DFT results

LiInGe2Se4 (space group C2/m); DFT-HSE06; calculated band gap: 0.40 eV
PbCsClF2 (space group P4mm); r2SCAN, of the electrons alone, at long wavelengths; birefringence: 0.195; refractive index: 1.732
ZnLiCsSe2 (space group I-4m2); r2SCAN+rVV10; calculated band gap: 2.56 eV
Ga4SiP2S (space group I-4); DFT-HSE06; calculated band gap: 1.69 eV